Simulation summary

When MoBeB [P6₃/mmc] is calculated with r²SCAN, the bulk modulus is 263 GPa.
We ran r²SCAN on LiMgCo₂Mn₄S₈(113) [P4̄2m] and found that its surface energy is 0.78 J/m2.
We ran HSE06 on ordered Cd₀.₅Zn₀.₅S [Pna2₁] and found that its net moment is 0.00 μB/atom.
We ran r²SCAN+U on Fe₇RuO₁₂ [P1] and found that its theoretical band gap is 0.56 eV.
When NiMo₆S₈ [P1̄] is calculated with r²SCAN, the volume is 17.9 Å³/atom.
We ran r²SCAN on Co7Pd [Fm-3m] and found that its largest atomic moment is 2.04 μB, its magnetisation is 1.74 T, its size of the spin polarisation at Fermi level is 66 % and its lead of parallel spins over the best other order is 121 meV per magnetic atom.
We ran r²SCAN+U on Al2Ti3O5 [P-1] and found that its energy above competing phases is 89 meV/atom and its states at Fermi level is 0.11 per eV per atom.
We ran PBEsol on the (100) surface of SrCeBiAuO6 [Pm] (remark: may be polar) and found that its surface energy is 0.78 J/m2.
We ran r²SCAN+rVV10 on HgGaTeSeI [Cm] and found that its density is 6.18 g/cm³ and its cohesive energy is 2.45 eV/atom.
We ran r²SCAN on Cs4AuInSn3 [Cc] and found that its volume is 43.6 Å³/atom.
When AlPO₄ [I4₁/amd] is calculated with DD-RSH-CAM, the theoretical band gap is 9.53 eV. As measured, AlPO4 (phase not stated) has an optical gap of 8.1 eV.
When Cs2SiH6 [Fm-3m] is calculated with r²SCAN, the energy of formation is -0.28 eV/atom.
We ran r²SCAN on BaWF₈ [P4₂/mbc] and found that its density is 6.00 g/cm³, its energy above competing phases is -38 meV/atom and its cohesive energy is 5.02 eV/atom.
We ran r²SCAN on delta-NiIn [Pm-3m] and found that its net moment is 0.00 μB/atom.
When TiWN₃ [P2/m] is calculated with r²SCAN, the volume is 9.9 Å³/atom.
When Y2In3N5 [R3m] is calculated with r²SCAN, the largest atomic moment is 0.45 μB, the magnetisation is 0.00 T, the size of the spin polarisation at Fermi level is 0.00 % and the lead of parallel spins over the best other order is -107 meV per magnetic atom.
We ran r²SCAN+rVV10 on ZnCN₂ [Cmc2₁] and found that its energy of formation is -0.15 eV/atom.
When PrZn₃WN₅ [P2₁] is calculated with r²SCAN, the density is 7.19 g/cm³ and the energy above competing phases is 61 meV/atom.
We ran r²SCAN on BaCaSi(100) [Pnma] and found that its surface energy is 0.58 J/m2.
When Sc₉B [P6̄m2] is calculated with r²SCAN (remark: the magnetic order is undecided), the net moment is 0.57 μB/atom.
We ran r²SCAN on LiAl(CO₃)₂ [R3̄] and found that its energy of formation is -2.10 eV/atom.
We ran r²SCAN+rVV10 on MnFeTe₂ [Pmma] and found that its net moment is 0.00 μB/atom.
We ran r²SCAN+rVV10 on ordered ZnTe₀.₅Se₀.₅ [Pna2₁] and found that its energy of formation is -0.66 eV/atom.
We ran r²SCAN on CuInO [P3] and found that its energy of formation is -0.98 eV/atom.